Compound	Symmetry	System	Functional	Remark	Result
HfPdFeGa	I-4m2	+1.2% shear strain between [001] and [110]	PBEsol+DMFT	-	largest long-lived d-shell local moment in the paramagnetic state 0.991 μB; maximum equal-time d-shell moment 1.895 μB; m*/m_band 2.470
Fe3Co	Immm	-	PBEsol+DMFT	-	largest long-lived d-shell local moment in the paramagnetic state 2.115 μB; maximum equal-time d-shell moment 2.520 μB
TiVFeCo	F-43m	+0.8% biaxial strain in the (001) plane	PBEsol+DMFT	-	largest long-lived d-shell local moment in the paramagnetic state 0.705 μB; maximum equal-time d-shell moment 1.962 μB; m*/m_band 1.965
Sc2CoRh3Sn2	Fmmm	+1.5% axial strain in the [100] direction	PBEsol+DMFT	-	largest long-lived d-shell local moment in the paramagnetic state 0.315 μB; maximum equal-time d-shell moment 1.447 μB; m*/m_band 1.234
PtCoSn	C2/m	-	PBEsol+DMFT	-	largest long-lived d-shell local moment in the paramagnetic state 0.829 μB; maximum equal-time d-shell moment 1.520 μB; m*/m_band 2.105
TiTlBr6	R-3	on the lattice of TiInBr6	PBEsol+DMFT	-	largest long-lived d-shell local moment in the paramagnetic state 0.000 μB; maximum equal-time d-shell moment 1.360 μB; m*/m_band 1.019
CuV2O6	P-1	-1% axial strain in the [001] direction	PBEsol+DMFT	-	largest long-lived d-shell local moment in the paramagnetic state 0.802 μB; maximum equal-time d-shell moment 0.932 μB
MnCuZn6	P4/mmm	+2% biaxial strain in the (001) plane	PBEsol+DMFT	-	largest long-lived d-shell local moment in the paramagnetic state 2.671 μB; maximum equal-time d-shell moment 2.961 μB
HfVSn2S8	P3m1	-	PBEsol+DMFT	-	largest long-lived d-shell local moment in the paramagnetic state 1.022 μB; maximum equal-time d-shell moment 1.928 μB; m*/m_band 1.956
Ru2B3	P63/mmc	-	PBEsol+DMFT	-	largest long-lived d-shell local moment in the paramagnetic state 0.040 μB; maximum equal-time d-shell moment 1.512 μB; m*/m_band 1.115
Lu2Fe2O3Se2	I4/mmm	-	PBEsol+DMFT	-	largest long-lived d-shell local moment in the paramagnetic state 3.710 μB; maximum equal-time d-shell moment 3.753 μB
VSe2	R3m	external pressure of 0.5 GPa	PBEsol+DMFT	-	largest long-lived d-shell local moment in the paramagnetic state 0.580 μB; maximum equal-time d-shell moment 1.871 μB; m*/m_band 1.593
Sc3TiO2	P63/mmc	at 6 GPa	PBEsol+DMFT	-	largest long-lived d-shell local moment in the paramagnetic state 0.136 μB; maximum equal-time d-shell moment 1.621 μB; m*/m_band 1.071
CuAs2O6	P-1	-0.8% axial strain in the [010] direction	PBEsol+DMFT	-	largest long-lived d-shell local moment in the paramagnetic state 0.842 μB; maximum equal-time d-shell moment 0.933 μB
Co2In3Ni2	R3m	-	PBEsol+DMFT	-	largest long-lived d-shell local moment in the paramagnetic state 1.174 μB; maximum equal-time d-shell moment 1.687 μB; m*/m_band 3.044
V4AgAuS8	Cm	external pressure of 3 GPa	PBEsol+DMFT	-	largest long-lived d-shell local moment in the paramagnetic state 0.435 μB; maximum equal-time d-shell moment 1.833 μB; m*/m_band 1.464
MnIr4CuGa2	P4/mmm	-	PBEsol+DMFT	-	largest long-lived d-shell local moment in the paramagnetic state 3.586 μB; maximum equal-time d-shell moment 3.753 μB
CsCuBr3	I4/mmm	-	PBEsol+DMFT	-	largest long-lived d-shell local moment in the paramagnetic state 0.000 μB; maximum equal-time d-shell moment 0.467 μB
TiPt2CoGe2	P-6m2	external pressure of 6 GPa	PBEsol+DMFT	-	largest long-lived d-shell local moment in the paramagnetic state 0.381 μB; maximum equal-time d-shell moment 1.657 μB; m*/m_band 1.356
VPt3Zn2	P4/mmm	-	PBEsol+DMFT	-	largest long-lived d-shell local moment in the paramagnetic state 0.429 μB; maximum equal-time d-shell moment 1.964 μB; m*/m_band 1.261
AuNiP	P4/nmm	same cell size and shape as RhNiP	PBEsol+DMFT	-	largest long-lived d-shell local moment in the paramagnetic state 0.047 μB; maximum equal-time d-shell moment 0.948 μB; m*/m_band 1.101
Co2NiSi2	P3m1	-	PBEsol+DMFT	-	largest long-lived d-shell local moment in the paramagnetic state 1.255 μB; maximum equal-time d-shell moment 1.707 μB; m*/m_band 2.741
Ti6O	P-31m	biaxial ε∥ = -1.2%, (11-20) plane	PBEsol+DMFT	-	largest long-lived d-shell local moment in the paramagnetic state 0.123 μB; maximum equal-time d-shell moment 1.650 μB; m*/m_band 1.240
FeSeO	P21/c	at 20 GPa	PBEsol+DMFT	doubtful: the result may owe much to the strain of another method's geometry	largest long-lived d-shell local moment in the paramagnetic state 0.000 μB
CuCo2Sn2	Pmma	-	PBEsol+DMFT	-	largest long-lived d-shell local moment in the paramagnetic state 0.267 μB; maximum equal-time d-shell moment 1.377 μB; m*/m_band 1.465
Mn2IrCo2PtAl2	Imma	-	PBEsol+DMFT	-	largest long-lived d-shell local moment in the paramagnetic state 3.583 μB; maximum equal-time d-shell moment 3.739 μB
Fe3Pt2Ni5	P4/mmm	-	PBEsol+DMFT	-	largest long-lived d-shell local moment in the paramagnetic state 2.405 μB; maximum equal-time d-shell moment 2.701 μB
CrRuIrGa	R3m	-1% uniaxial strain along [1-100]	PBEsol+DMFT	-	largest long-lived d-shell local moment in the paramagnetic state 2.462 μB; maximum equal-time d-shell moment 2.882 μB
HfVSi	P4/nmm	-	PBEsol+DMFT	-	largest long-lived d-shell local moment in the paramagnetic state 0.186 μB; maximum equal-time d-shell moment 1.836 μB; m*/m_band 1.183
MnPtTe	R3m	-1% axial strain in the [1-100] direction	PBEsol+DMFT	-	largest long-lived d-shell local moment in the paramagnetic state 4.176 μB; maximum equal-time d-shell moment 4.236 μB
MnFe5Pd2	Pmmm	-	PBEsol+DMFT	-	largest long-lived d-shell local moment in the paramagnetic state 3.747 μB; maximum equal-time d-shell moment 3.866 μB
OsRhPtNi	Pmmm	on the lattice of FeRhPtNi	PBEsol+DMFT	-	largest long-lived d-shell local moment in the paramagnetic state 0.133 μB; maximum equal-time d-shell moment 1.260 μB; m*/m_band 1.165